First-principles data

Ga2B2P3Sb (R3m)
functional: DFT (LDA)
direction-averaged hole mass m$_h$ (harmonic mean): 0.237 m0

InKP$_2$S$_6$ (Imm2, no. 44)
functional: vdW-DF3-opt1
remark: doubtful
direction-averaged hole mass m$_h$ (harmonic mean): 0.827 m0

AsCaLaS (R3m, no. 160)
functional: WC
direction-averaged hole mass m$_h$ (harmonic mean): 0.554 m0

Cs$_4$F$_5$In (I4, no. 79)
functional: DFT (r2SCAN)
direction-averaged hole mass m$_h$ (harmonic mean): 2.676 m0

ordered Mg$_2$Sn$_{0.5}$Ge$_{0.5}$O$_4$ (F$\bar{4}$3m, no. 216)
functional: DFT (LDA)
remark: doubtful
direction-averaged hole mass m$_h$ (harmonic mean): 0.830 m0

CaMg2In2N4 (Cm)
functional: DFT (r2SCAN)
remark: doubtful
direction-averaged hole mass m$_h$ (harmonic mean): 0.652 m0

RbKZn2P2 (P-3m1)
functional: DFT-PBEsol
direction-averaged hole mass m$_h$ (harmonic mean): 0.187 m0
VRH shear modulus G: 28.82 GPa
VRH-averaged elastic modulus E: 70.09 GPa
elastic stiffness c11: 119.2 GPa
elastic stiffness c12: 33.60 GPa

ordered Mg$_{0.5}$Zn$_{0.5}$InF$_3$ (Fm$\bar{3}$m, no. 225)
functional: DFT (r2SCAN)
direction-averaged hole mass m$_h$ (harmonic mean): 1.458 m0

As$_2$BaNa$_4$ (R$\bar{3}$m, no. 166)
functional: DFT (r2SCAN)
direction-averaged hole mass m$_h$ (harmonic mean): 0.697 m0

ordered Ba$_{0.75}$Sr$_{0.25}$ZnO$_2$ (Pm, no. 6)
functional: DFT (r2SCAN)
remark: doubtful
direction-averaged hole mass m$_h$ (harmonic mean): 1.733 m0

AlBr$_6$CdRb (P312, no. 149)
functional: r²SCAN-L
remark: doubtful
direction-averaged hole mass m$_h$ (harmonic mean): 2.339 m0

zirconium orthogermanate (Cmmm, no. 65)
functional: DFT (LDA)
direction-averaged hole mass m$_h$ (harmonic mean): 1.683 m0

ordered LiNaSe$_{0.5}$Te$_{0.5}$ (P4mm, no. 99)
functional: MGGAC
remark: doubtful
direction-averaged hole mass m$_h$ (harmonic mean): 0.694 m0

Mg$_2$PbSeSnTe$_3$ (Pm, no. 6)
functional: DFT (r2SCAN)
direction-averaged hole mass m$_h$ (harmonic mean): 0.587 m0

InKS$_2$ (I$\bar{4}$m2, no. 119)
functional: LMBJ
direction-averaged hole mass m$_h$ (harmonic mean): 1.545 m0

Zr5SiN8 (R-3m)
functional: GLLB-SC
direction-averaged hole mass m$_h$ (harmonic mean): 0.747 m0

cubic perovskite barium metasilicate (Pm$\bar{3}$m, no. 221)
functional: optPBE-vdW
remark: doubtful
direction-averaged hole mass m$_h$ (harmonic mean): 0.970 m0

S$_2$Se$_4$Zr$_3$ (P3m1, no. 156)
functional: rVV10
direction-averaged hole mass m$_h$ (harmonic mean): 0.271 m0
VRH shear modulus G: 22.79 GPa
VRH-averaged elastic modulus E: 56.61 GPa
elastic stiffness c11: 113.5 GPa
elastic stiffness c12: 25.35 GPa

NaLiMgCl4 (P2/m)
functional: DFT-PBEsol
remark: doubtful
direction-averaged hole mass m$_h$ (harmonic mean): 1.503 m0

GeSi4C5 (P3m1)
functional: DFT (r2SCAN)
direction-averaged hole mass m$_h$ (harmonic mean): 0.548 m0

Ca$_4$Cl$_5$Sb (Immm, no. 71)
functional: rMS-RPBEl
remark: doubtful
direction-averaged hole mass m$_h$ (harmonic mean): 0.622 m0

AuBa$_2$InO$_4$ (P4/mmm, no. 123)
functional: rMGGAC
remark: doubtful
direction-averaged hole mass m$_h$ (harmonic mean): 0.863 m0

ordered LaI$_{2.5}$Br$_{0.5}$ (Amm2, no. 38)
functional: r²SCAN+D3(BJ)
direction-averaged hole mass m$_h$ (harmonic mean): 0.660 m0
highest zone-center phonon frequency of the computed cell: 156.8 1/cm
mixing energy relative to LaI$_3$ and LaBr$_3$ in the Cmcm structure: 3.263 meV per atom

Cd6Zn2SSe7 (P3m1)
functional: BEEF-vdW
direction-averaged hole mass m$_h$ (harmonic mean): 0.235 m0